Simulation summary

A-type lanthanum oxide, pair made of interstitial H and a substitutional Si impurity at the La site (H_{i}–Si_{La}), net charge +2 e
functional: DFT-r2SCAN
remark: such values missed their lab check
initial-state chemical shift of the oxygen 1s binding energy for one atom 1.4 Å from the centre of the defect, referenced to the perfect lattice: 0.80 eV
initial-state chemical shift of the oxygen 1s binding energy for one atom 1.5 Å from the centre of the defect, referenced to the perfect lattice: 0.78 eV
initial-state chemical shift of the oxygen 1s binding energy for one atom 2.2 Å from the centre of the defect, referenced to the perfect lattice: 1.61 eV
initial-state chemical shift of the oxygen 1s binding energy for one atom 2.5 Å from the centre of the defect, referenced to the perfect lattice: 0.76 eV
initial-state chemical shift of the oxygen 1s binding energy for one atom 2.7 Å from the centre of the defect, referenced to the perfect lattice: 0.95 eV
initial-state chemical shift of the oxygen 1s binding energy for one atom 3.5 Å from the centre of the defect, referenced to the perfect lattice: -0.17 eV

monoclinic hafnium oxide, pair made of a substitutional Nb impurity at the Hf site and a substitutional Lu impurity at the Hf site (NbHf–LuHf), net charge 0 e
functional: DFT-r2SCAN
remark: such values missed their lab check
initial-state chemical shift of the oxygen 1s binding energy for one atom 0.6 Å from the centre of the defect, referenced to the perfect lattice: 0.45 eV
oxygen 1s initial-state core-level shift (CLS) in binding energy with respect to the pristine crystal, for the one atom with the lower value among 2 inequivalent types 2.4 Å from the center of the defect: -0.28 eV
initial-state O 1s core-level binding energy shift relative to the pristine crystal for an atom 2.4 Å from the defect center (higher value of 2 inequivalent site types at that distance): 0.33 eV
initial-state chemical shift of the oxygen 1s binding energy for one atom 2.5 Å from the centre of the defect, referenced to the perfect lattice: -0.29 eV
initial-state chemical shift of the oxygen 1s binding energy for one atom 2.8 Å from the centre of the defect, referenced to the perfect lattice: 0.70 eV
oxygen 1s initial-state core-level shift (CLS) in binding energy with respect to the pristine crystal, for the one atom with the lower value among 2 inequivalent types 2.9 Å from the center of the defect: -0.10 eV

zirconium silicate (I41/amd, #141), pair made of a substitutional P impurity at the Si site and a substitutional Al impurity at the Si site (PSi–AlSi), net charge 0 e
functional: DFT-r2SCAN
remark: such values missed their lab check
initial-state chemical shift of the oxygen 1s binding energy for one atom 1.8 Å from the centre of the defect, referenced to the perfect lattice: 0.88 eV
initial-state chemical shift of the oxygen 1s binding energy for one atom 1.9 Å from the centre of the defect, referenced to the perfect lattice: -0.65 eV
ΔE_B(O 1s) relative to the perfect crystal (initial state, mean of 2 atoms 2.0 Å from the defect centre): 0.90 eV
ΔE_B(O 1s) relative to the perfect crystal (initial state, mean of 2 atoms 2.1 Å from the defect centre): -0.69 eV
initial-state chemical shift of the oxygen 1s binding energy for one atom 3.3 Å from the centre of the defect, referenced to the perfect lattice: 0.92 eV
initial-state chemical shift of the oxygen 1s binding energy for one atom 3.5 Å from the centre of the defect, referenced to the perfect lattice: -0.72 eV

α-Al2O3 (R-3c), Cl on O's site next to La on Al's site, charge +1
functional: DFT-r2SCAN
remark: such values missed their lab check
initial-state chemical shift of the oxygen 1s binding energy for one atom 5.8 Å from the centre of the defect, referenced to the perfect lattice: 0.52 eV

bixbyite indium oxide, pair made of a substitutional Zr impurity at the In site and a substitutional Ga impurity at the In site (ZrIn–GaIn), q = +1, In sites with In–O = 2.18 Å (×6) and In–O = 2.13–2.23 Å (×6), respectively
functional: DFT-r2SCAN
remark: such values missed their lab check
initial-state chemical shift of the oxygen 1s binding energy for one atom 3.9 Å from the centre of the defect, referenced to the perfect lattice: 0.36 eV

HfZrO4 (Pc), W on Hf's site next to Y on Zr's site, polar orthorhombic phase, Hf and Zr in alternate (001) planes, charge +1
functional: DFT-r2SCAN
remark: such values missed their lab check
oxygen 1s initial-state core-level shift (CLS) in binding energy with respect to the pristine crystal, for the one atom with the lower value among 2 inequivalent types 3.8 Å from the center of the defect: -0.20 eV
initial-state O 1s core-level binding energy shift relative to the pristine crystal for an atom 3.8 Å from the defect center (higher value of 2 inequivalent site types at that distance): 1.01 eV
initial-state chemical shift of the oxygen 1s binding energy for one atom 4.1 Å from the centre of the defect, referenced to the perfect lattice: -0.08 eV

disilicon dinitride oxide (Cmc21, #36), pair made of a substitutional P impurity at the Si site and a substitutional Al impurity at the Si site (PSi–AlSi), net charge 0 e
functional: DFT-r2SCAN
remark: such values missed their lab check
initial-state chemical shift of the oxygen 1s binding energy for one atom 0.5 Å from the centre of the defect, referenced to the perfect lattice: 0.38 eV
ΔE_B(N 1s) relative to the perfect crystal (initial state, mean of 2 atoms 2.5 Å from the defect centre): 1.07 eV
initial-state chemical shift of the nitrogen 1s binding energy for one atom 2.6 Å from the centre of the defect, referenced to the perfect lattice: -0.96 eV
initial-state chemical shift of the nitrogen 1s binding energy for one atom 2.7 Å from the centre of the defect, referenced to the perfect lattice: -0.99 eV
initial-state chemical shift of the nitrogen 1s binding energy for one atom 2.9 Å from the centre of the defect, referenced to the perfect lattice: 1.02 eV
initial-state chemical shift of the nitrogen 1s binding energy for one atom 3.0 Å from the centre of the defect, referenced to the perfect lattice: -0.95 eV

rhombohedral LaAlO3 (R-3c), N on O's site next to Si on Al's site, charge 0
functional: DFT-r2SCAN
remark: such values missed their lab check
ΔE_B(O 1s) relative to the perfect crystal (initial state, mean of 4 atoms 2.1 Å from the defect centre): 0.29 eV
initial-state chemical shift of the oxygen 1s binding energy for one atom 2.8 Å from the centre of the defect, referenced to the perfect lattice: 0.25 eV
ΔE_B(O 1s) relative to the perfect crystal (initial state, mean of 2 atoms 3.4 Å from the defect centre): -0.06 eV
ΔE_B(O 1s) relative to the perfect crystal (initial state, mean of 2 atoms 3.5 Å from the defect centre): -0.04 eV

rutile titanium dioxide (P42/mnm, #136), substitutional Tc impurity at the Ti site (TcTi), net charge +3 e
functional: DFT-r2SCAN
remark: such values missed their lab check
average initial-state O 1s core-level shift (CLS, binding-energy scale) from pristine bulk for 4 atoms in the shell 1.8 Å from the defect center, lower in value of the shell's 2 environments: 1.08 eV
initial-state O 1s core-level binding energy shift relative to the pristine crystal for an atom 1.8 Å from the defect center (higher value of 2 inequivalent site types at that distance): 1.22 eV
initial-state chemical shift of the oxygen 1s binding energy for one atom 2.1 Å from the centre of the defect, referenced to the perfect lattice: 0.11 eV
oxygen 1s initial-state core-level shift (CLS) in binding energy with respect to the pristine crystal, for the one atom with the lower value among 2 inequivalent types 3.4 Å from the center of the defect: -0.10 eV
initial-state O 1s core-level binding energy shift relative to the pristine crystal, averaged over 2 atoms at 3.4 Å from the defect center (higher value of 2 inequivalent site types at that distance): 0.00 eV
ΔE_B(O 1s) relative to the perfect crystal (initial state, mean of 3 atoms 3.5 Å from the defect centre): -0.09 eV

alpha-SnO (P4/nmm), N on O's site next to interstitial H, charge 0
functional: DFT-r2SCAN
remark: such values missed their lab check
ΔE_B(O 1s) relative to the perfect crystal (initial state, mean of 2 atoms 2.8 Å from the defect centre): 0.03 eV
ΔE_B(O 1s) relative to the perfect crystal (initial state, mean of 2 atoms 2.9 Å from the defect centre): -0.19 eV
ΔE_B(O 1s) relative to the perfect crystal (initial state, mean of 2 atoms 3.7 Å from the defect centre): -0.01 eV
initial-state chemical shift of the oxygen 1s binding energy for one atom 4.0 Å from the centre of the defect, referenced to the perfect lattice: 0.01 eV
initial-state chemical shift of the oxygen 1s binding energy for one atom 4.1 Å from the centre of the defect, referenced to the perfect lattice: 0.26 eV
initial-state chemical shift of the oxygen 1s binding energy for one atom 4.4 Å from the centre of the defect, referenced to the perfect lattice: 0.00 eV

tetragonal SrTiO3 (I4/mcm), Mg on Ti's site next to Nb on Ti's site, charge -1
functional: DFT-r2SCAN
remark: such values missed their lab check
initial-state O 1s core-level binding energy shift relative to the pristine crystal for an atom 2.9 Å from the defect center (higher value of 2 inequivalent site types at that distance): 0.17 eV
initial-state chemical shift of the oxygen 1s binding energy for one atom 3.9 Å from the centre of the defect, referenced to the perfect lattice: 0.06 eV
initial-state chemical shift of the oxygen 1s binding energy for one atom 4.0 Å from the centre of the defect, referenced to the perfect lattice: -0.31 eV

hexagonal germanium dioxide, pair made of the O vacancy and a substitutional Hf impurity at the Ge site (VO–HfGe), net charge +2 e
functional: DFT-r2SCAN
remark: such values missed their lab check
initial-state chemical shift of the oxygen 1s binding energy for one atom 2.3 Å from the centre of the defect, referenced to the perfect lattice: 0.43 eV
initial-state chemical shift of the oxygen 1s binding energy for one atom 2.7 Å from the centre of the defect, referenced to the perfect lattice: 1.22 eV
initial-state chemical shift of the germanium 2p binding energy for one atom 2.8 Å from the centre of the defect, referenced to the perfect lattice: 1.64 eV
initial-state chemical shift of the oxygen 1s binding energy for one atom 2.8 Å from the centre of the defect, referenced to the perfect lattice: 1.33 eV
oxygen 1s initial-state core-level shift (CLS) in binding energy with respect to the pristine crystal, for the one atom with the lower value among 2 inequivalent types 3.0 Å from the center of the defect: 0.18 eV
initial-state O 1s core-level binding energy shift relative to the pristine crystal for an atom 3.0 Å from the defect center (higher value of 2 inequivalent site types at that distance): 0.33 eV